| Formula | Space group | System | Functional | Remark | Result | measured |
|---|---|---|---|---|---|---|
| PdCu7 | #25 | - | GFN1-xTB (tight binding) | - | VRH shear modulus G 22.20 GPa; isotropic Young's modulus in the Voigt–Reuss–Hill (VRH) scheme 61.12 GPa | - |
| Ce3ZrO8 | #123 | - | PBEsol | - | VRH shear modulus G 83.87 GPa; isotropic Young's modulus in the Voigt–Reuss–Hill (VRH) scheme 221.6 GPa; elastic stiffness c11 317.1 GPa; elastic stiffness c12 187.3 GPa; elastic stiffness c13 113.1 GPa | - |
| In2PAs | P-4m2 | - | PBEsol | - | VRH shear modulus G 29.47 GPa; isotropic Young's modulus in the Voigt–Reuss–Hill (VRH) scheme 76.21 GPa; elastic stiffness c11 107.3 GPa; elastic stiffness c12 28.68 GPa; elastic stiffness c13 48.39 GPa; elastic stiffness c33 86.69 GPa | - |
| NiNaF3 | Pm-3m | - | PBE+U | doubtful | VRH shear modulus G 45.20 GPa; isotropic Young's modulus in the Voigt–Reuss–Hill (VRH) scheme 114.9 GPa; elastic stiffness c11 215.1 GPa; elastic stiffness c12 18.07 GPa; elastic stiffness c44 25.20 GPa; Hill-averaged Poisson ratio 0.271 | - |
| In4GaAs2Sb3 | #119 | - | SevenNet-0 (machine-learned potential) | - | VRH shear modulus G 13.73 GPa; isotropic Young's modulus in the Voigt–Reuss–Hill (VRH) scheme 36.98 GPa; elastic stiffness c11 56.11 GPa; elastic stiffness c12 29.05 GPa; elastic stiffness c13 33.76 GPa; elastic stiffness c33 56.38 GPa | - |
| In2AlP2As | #164 | - | PET-MAD-S 1.6 (machine-learned potential) | - | VRH shear modulus G 43.49 GPa; isotropic Young's modulus in the Voigt–Reuss–Hill (VRH) scheme 110.8 GPa; elastic stiffness c11 139.2 GPa; elastic stiffness c12 54.74 GPa; elastic stiffness c13 54.09 GPa; elastic stiffness c33 130.0 GPa | - |
| LiAu6Cd | #123 | - | SevenNet-0 (machine-learned potential) | - | VRH shear modulus G 7.75 GPa; isotropic Young's modulus in the Voigt–Reuss–Hill (VRH) scheme 22.67 GPa; elastic stiffness c11 123.5 GPa; elastic stiffness c12 99.94 GPa; elastic stiffness c13 95.55 GPa; elastic stiffness c33 109.4 GPa | - |
| ZrC | #216 | cell parameters taken from SnC | PET-OMAD-S (machine-learned potential) | - | VRH shear modulus G 42.23 GPa; isotropic Young's modulus in the Voigt–Reuss–Hill (VRH) scheme 116.0 GPa; elastic stiffness c11 190.5 GPa; elastic stiffness c12 134.1 GPa; elastic stiffness c44 55.32 GPa | unstrained ZrC (Fm-3m): shear modulus = 164.5 GPa, Young's modulus = 407 GPa (single crystal) |
| Ta3NbCN3 | Cm | - | PET-OMAD-S (machine-learned potential) | - | VRH shear modulus G 51.79 GPa; isotropic Young's modulus in the Voigt–Reuss–Hill (VRH) scheme 145.1 GPa; Hill-averaged Poisson ratio 0.401; longitudinal acoustic velocity (polycrystalline average) 5.362 km s⁻¹; transverse wave speed c_T in a polycrystalline solid 2.180 km s⁻¹; elastic Debye temperature θ_D 311.4 K | - |
| MnS | #194 | cell parameters taken from MnSe | PBEsol | - | VRH shear modulus G 24.58 GPa; isotropic Young's modulus in the Voigt–Reuss–Hill (VRH) scheme 61.81 GPa; largest atomic spin magnetic moment 3.980 μ_B; Hill-averaged Poisson ratio 0.257; longitudinal acoustic velocity (polycrystalline average) 4.287 km s⁻¹ | unstrained MnS (α, Fm-3m): ordered moment = 5 μB (for Mn, 4.2 K) |
| Lu2Pd2Si | #127 | - | PET-OMat-S (machine-learned potential) | - | VRH shear modulus G 31.78 GPa; isotropic Young's modulus in the Voigt–Reuss–Hill (VRH) scheme 85.99 GPa; elastic stiffness c11 126.9 GPa; elastic stiffness c12 88.02 GPa; elastic stiffness c13 80.24 GPa; elastic stiffness c33 126.2 GPa | - |
| Ag3NbS4 | #215 | - | r2SCAN | - | VRH shear modulus G 11.67 GPa; isotropic Young's modulus in the Voigt–Reuss–Hill (VRH) scheme 30.35 GPa; elastic stiffness c11 55.77 GPa; elastic stiffness c12 10.17 GPa; elastic stiffness c44 7.19 GPa | - |
| SnPbGe2 | #25 | - | MACE-MPA-0 (machine-learned potential) | - | VRH shear modulus G 9.07 GPa; isotropic Young's modulus in the Voigt–Reuss–Hill (VRH) scheme 25.19 GPa; Hill-averaged Poisson ratio 0.388; longitudinal acoustic velocity (polycrystalline average) 2.782 km s⁻¹; transverse wave speed c_T in a polycrystalline solid 1.190 km s⁻¹; elastic Debye temperature θ_D 128.1 K | - |
| Sc2Ru3Cu3C2 | #47 | - | PET-MAD-S 1.6 (machine-learned potential) | - | VRH shear modulus G 71.32 GPa; isotropic Young's modulus in the Voigt–Reuss–Hill (VRH) scheme 188.2 GPa; relative energy vs. P-4m2 ordering -6.499 meV/atom; Hill-averaged Poisson ratio 0.319; longitudinal acoustic velocity (polycrystalline average) 5.877 km s⁻¹; transverse wave speed c_T in a polycrystalline solid 3.029 km s⁻¹ | - |
| Co4HfTaGe4 | #65 | - | MACE-MPA-0 (machine-learned potential) | - | VRH shear modulus G 55.86 GPa; isotropic Young's modulus in the Voigt–Reuss–Hill (VRH) scheme 152.8 GPa; Hill-averaged Poisson ratio 0.367; longitudinal acoustic velocity (polycrystalline average) 5.063 km s⁻¹; transverse wave speed c_T in a polycrystalline solid 2.318 km s⁻¹; elastic Debye temperature θ_D 321.6 K | - |
| Co2PdNi | #65 | - | EAM (force field) | - | VRH shear modulus G 58.67 GPa; isotropic Young's modulus in the Voigt–Reuss–Hill (VRH) scheme 157.6 GPa; Hill-averaged Poisson ratio 0.343; longitudinal acoustic velocity (polycrystalline average) 5.053 km s⁻¹; transverse wave speed c_T in a polycrystalline solid 2.470 km s⁻¹; elastic Debye temperature θ_D 358.7 K | - |
| HgSO4 | Pmn21 | - | SevenNet-l3i5 (machine-learned potential) | - | VRH shear modulus G 16.07 GPa; isotropic Young's modulus in the Voigt–Reuss–Hill (VRH) scheme 43.66 GPa | - |
| rock-salt TlCl | - | - | PBEsol | - | VRH shear modulus G 7.61 GPa; isotropic Young's modulus in the Voigt–Reuss–Hill (VRH) scheme 20.61 GPa; total energy with respect to the CsCl structure type -1.06 meV/atom; Hill-averaged Poisson ratio 0.354 | TlCl (CsCl type, Pm-3m): Poisson's ratio = 0.324 (298 K, Hill average from single-crystal constants, ultrasonic pulse); TlCl (Pm-3m): shear modulus = 9 GPa, Young's modulus = 25 GPa |
| IrFe2Ni | #156 | - | MACE-MPA-0 (machine-learned potential) | - | VRH shear modulus G 60.89 GPa; isotropic Young's modulus in the Voigt–Reuss–Hill (VRH) scheme 164.9 GPa; elastic stiffness c11 291.0 GPa; elastic stiffness c12 186.4 GPa; elastic stiffness c13 110.1 GPa; elastic stiffness c33 307.5 GPa | - |
| Ga2Al2AsSb3 | R3m | - | MACE-MPA-0 (machine-learned potential) | - | VRH shear modulus G 25.94 GPa; isotropic Young's modulus in the Voigt–Reuss–Hill (VRH) scheme 66.80 GPa; elastic stiffness c11 92.34 GPa; elastic stiffness c12 35.10 GPa; elastic stiffness c13 28.94 GPa; elastic stiffness c33 101.4 GPa | - |
| CuIn2Sn2 | C2/c | - | MACE-MPA-0 (machine-learned potential) | - | VRH shear modulus G 10.62 GPa; isotropic Young's modulus in the Voigt–Reuss–Hill (VRH) scheme 29.53 GPa; Hill-averaged Poisson ratio 0.390; longitudinal acoustic velocity (polycrystalline average) 2.838 km s⁻¹; transverse wave speed c_T in a polycrystalline solid 1.206 km s⁻¹; elastic Debye temperature θ_D 140.5 K | - |
| zinc-blende SnC | - | - | PBEsol | - | VRH shear modulus G 87.67 GPa; isotropic Young's modulus in the Voigt–Reuss–Hill (VRH) scheme 216.0 GPa; elastic stiffness c11 209.3 GPa; elastic stiffness c12 96.79 GPa; elastic stiffness c44 118.0 GPa | - |
| double perovskite Ba2ScNbO6 | Fm-3m | - | PBEsol | - | VRH shear modulus G 98.89 GPa; isotropic Young's modulus in the Voigt–Reuss–Hill (VRH) scheme 246.0 GPa; Hill-averaged Poisson ratio 0.244; longitudinal acoustic velocity (polycrystalline average) 6.916 km s⁻¹; transverse wave speed c_T in a polycrystalline solid 4.026 km s⁻¹ | - |
| Ti3Ni3GeSi2 | P-62m | - | MACE-MPA-0 (machine-learned potential) | - | VRH shear modulus G 71.49 GPa; isotropic Young's modulus in the Voigt–Reuss–Hill (VRH) scheme 185.0 GPa; elastic stiffness c11 216.8 GPa; elastic stiffness c12 87.64 GPa; elastic stiffness c13 131.8 GPa; elastic stiffness c33 218.7 GPa | - |